Simulation summary

Calculations on the aqueous oxidation of the Si-Si bond of SiF3-SiH2PH2 (a cluster model of phosphorus-doped silicon) by HO2⁻ (with 3 extra water molecules treated explicitly, 1 mol L⁻¹ etchant, oxidation via a multistep mechanism) with DLPNO-CCSD(T)/CBS//B3LYP-D4 plus ωB97M-V/SMD solvation (remark: this method missed its lab check; no saddle was found, so a constrained structure stands in for it) yield a Gibbs energy of the first transition state relative to the separated reactants (Si-O forms, 25 °C) of 19.5 kJ/mol.
With LC-ωPBE-D3(BJ)/SMD//B3LYP-D4, we obtain for the aqueous cleavage of the Y-O bond of Y(OH)2(H2O)-OSi(OH)3 (a cluster model of a silicate of Y) by HF (3 further explicit waters, etchant at 1 mol/L, a path on which the metal first binds the new group) (remark: this method missed its lab check; includes the metal's uptake of water; the metal may hold too few waters; forms with a further bridge, which can be much lower, were left out) a Gibbs energy of the first transition state relative to the separated reactants (Y-F forms, 25 °C) of -56.4 kJ/mol, a Gibbs energy of the intermediate relative to the separated reactants (with the bond whole and a new group other than water on the metal, 25 °C) of -91.2 kJ/mol and a Gibbs energy of the second transition state relative to the separated reactants (Y-O breaks, 25 °C) of -58.9 kJ/mol.
With LC-ωPBE-D3(BJ)/SMD//B3LYP-D4, we obtain for the aqueous oxidation of the Si-H bond of SiH2(NH2)-H (a cluster model of hydrogen-rich nitride or polysilazane) by peracetic acid (with 3 extra water molecules treated explicitly, 1 mol L⁻¹ etchant, oxidation via a multistep mechanism) (remark: this method missed its lab check; no saddle was found, so a constrained structure stands in for it) a Gibbs energy of the first transition state relative to the separated reactants (Si-O forms, 25 °C) of 35.3 kJ/mol.
With PBE0-D3(BJ)/SMD//B3LYP-D4, we obtain for aqueous-phase Si–P bond scission in the cluster model SiF$_3$–PH$_2$ of P-doped Si, etchant HF$_2$⁻ (3 additional explicit water molecules, 1 M etchant, associative mechanism) (remark: this method missed its lab check; no saddle was found, so a constrained structure stands in for it; in ωB97M-V/SMD it lies below a neighboring minimum, so is no barrier from that side) a Gibbs energy of the first transition state relative to the separated reactants (Si-F forms, 25 °C) of 32.2 kJ/mol.
With PBE0-D3(BJ)/SMD//B3LYP-D4, we obtain for wet-chemical Si-H bond oxidation by aqueous H$_2$O$_2$ in a SiH(SiH$_3$)F-H cluster representing silicon (with 3 extra water molecules treated explicitly, 1 mol L⁻¹ etchant, oxidation via a multistep mechanism) (remark: this method missed its lab check; in ωB97M-V/SMD it lies below a neighboring minimum, so is no barrier from that side) a Gibbs energy of the first transition state relative to the separated reactants (Si-O forms and H transfer, 25 °C) of 31.4 kJ/mol.
With r2SCAN-D4/SMD//B3LYP-D4, we obtain for the aqueous cleavage of the Ge-Ge bond of Ge(GeH3)2(OH)-GeH3 (a cluster model of germanium) by OH⁻ with N(CH3)4⁺ (3 further explicit waters, etchant at 1 mol/L, its parts already together, direct path with no adduct) (remark: this method missed its lab check; no saddle was found, so a constrained structure stands in for it) a Gibbs energy of the first transition state relative to the separated reactants (Ge-O forms and Ge-Ge breaks, 25 °C) of 74.1 kJ/mol.
Calculations on the aqueous oxidation of the Si-Si bond of SiH(OH)-SiH2 in the ring SiH(OH)(SiH2)5 (a cluster model of amorphous silicon) by peracetic acid (with 3 extra water molecules treated explicitly, 1 mol L⁻¹ etchant, oxidation via a multistep mechanism) with LC-ωPBE-D3(BJ)/SMD//B3LYP-D4 (remark: this method missed its lab check; in ωB97M-V/SMD it lies below a neighboring minimum, so is no barrier from that side) yield a Gibbs energy of the first transition state relative to the separated reactants (Si-O forms and 2 H transfers, 25 °C) of 62.9 kJ/mol.
Calculations on the aqueous oxidation of the Si-Si bond of SiH2F-SiH3 (a cluster model of silicon) by peracetic acid with HF (3 further explicit waters, etchant at 1 mol/L, its parts already together, multistep oxidation) with PBE0-D3(BJ)/SMD//B3LYP-D4 (remark: this method missed its lab check; in ωB97M-V/SMD it lies below a neighboring minimum, so is no barrier from that side) yield a Gibbs energy of the first transition state relative to the separated reactants (Si-O forms and H transfer, 25 °C) of 26.4 kJ/mol.
With PBE0-D3(BJ)/SMD//B3LYP-D4, we obtain for water attack on cluster-modeled GeO (Ge(OH)-OGeOH) with Ge-O bond rupture in aqueous solution (3 additional explicit water molecules, pure water, associative mechanism) (remark: this method missed its lab check; no saddle was found, so a constrained structure stands in for it) a Gibbs energy of the first transition state relative to the separated reactants (Ge-O forms, 25 °C) of 19.6 kJ/mol.
Calculations on Si–O bond scission in Si(CH$_3$)F$_2$-OSiH$_3$, a molecular model of low-k organosilicate glass, via acidic hydrolysis with H$_3$O⁺ in water (3 additional explicit water molecules, 1 M etchant, associative mechanism) with r2SCAN-D4/SMD//B3LYP-D4 (remark: this method missed its lab check; in ωB97M-V/SMD it lies below a neighboring minimum, so is no barrier from that side; probably too high, as the hydronium must stay beside the bond) yield a Gibbs energy of the first transition state relative to the separated reactants (Si-O forms, 25 °C) of 82.8 kJ/mol and a Gibbs energy of the third transition state relative to the separated reactants (Si-O breaks and H transfer, 25 °C) of 79.3 kJ/mol.
With LC-ωPBE-D3(BJ)/SMD//B3LYP-D4, we obtain for HF-induced splitting of SiH$_2$(GeH$_3$)-GeH$_3$ (SiGe model cluster) at its Si–Ge bond under aqueous conditions (1 extra explicit H2O, 1 M etchant, associative mechanism) (remark: this method missed its lab check; no saddle was found, so a constrained structure stands in for it; in ωB97M-V/SMD it lies below a neighboring minimum, so is no barrier from that side) a Gibbs energy of the first transition state relative to the separated reactants (Si-F forms and H transfer, 25 °C) of 144.0 kJ/mol.
With ωB97M-V/C-PCM//B3LYP-D4, we obtain for the aqueous etching reaction in which HF acts with H₃PO₄ to split the Si–N bond of Si(OH)₃-NHSi(OH)₃ (a model cluster for Si3N4) (explicit solvation by 3 extra waters, 1 molar etchant in preassociated form, associative channel) (remark: this method missed its lab check; in ωB97M-V/SMD it lies below a neighboring minimum, so is no barrier from that side) a Gibbs energy of the first transition state relative to the separated reactants (Si-F forms and 2 H transfers, 25 °C) of 31.1 kJ/mol.
With PBE0-D3(BJ)/SMD//B3LYP-D4, we obtain for the reaction of H$_3$O⁺(aq) with the InP model cluster In(OH)$_2$(H$_2$O)-PH$_2$ that hydrolyzes the In–P bond (3 more waters included explicitly, 1 mol dm⁻³ etchant, proceeds by hydrolysis) (remark: this method missed its lab check; includes the metal's uptake of water; the metal may hold too few waters) a Gibbs energy of the first transition state relative to the separated reactants (3 H transfers, 25 °C) of 40.8 kJ/mol, a Gibbs energy of the intermediate relative to the separated reactants (with the bond whole and no new group other than water on the metal, 25 °C) of -0.6 kJ/mol and a Gibbs energy of the product complex relative to the separated reactants (25 °C) of 4.7 kJ/mol.
With ωB97M-V/SMD//B3LYP-D4, we obtain for the attack of aqueous F⁻, accompanied by NH$_4$⁺, that breaks the Si–Si bond of the Si cluster model SiH$_2$F-SiH$_3$ (explicit solvation by 3 extra waters, 1 molar etchant in preassociated form, associative channel) (remark: this method missed its lab check; no saddle was found, so a constrained structure stands in for it) a Gibbs energy of the first transition state relative to the separated reactants (Si-F forms, 25 °C) of 28.0 kJ/mol.
With LC-ωPBE-D3(BJ)/SMD//B3LYP-D4, we obtain for Ge–Si bond oxidation in GeH$_2$F-SiH$_3$ (SiGe cluster model) by aqueous H$_2$O$_2$ (with 3 extra water molecules treated explicitly, 1 mol L⁻¹ etchant, oxidation via a multistep mechanism) (remark: this method missed its lab check; in ωB97M-V/SMD it lies below a neighboring minimum, so is no barrier from that side) a Gibbs energy of the first transition state relative to the separated reactants (Si-O forms and H transfer, 25 °C) of 71.5 kJ/mol.
Calculations on Si–O bond cleavage in SiF$_3$-OSiH$_3$ (a cluster model of SiO$_2$) by OH⁻ in aqueous solution (2 additional explicit water molecules, 1 M etchant, associative mechanism) with ωB97M-V/SMD//B3LYP-D4 (remark: this method missed its lab check; no saddle was found, so a constrained structure stands in for it) yield a Gibbs energy of the first transition state relative to the separated reactants (Si-O forms and H transfer, 25 °C) of 30.3 kJ/mol.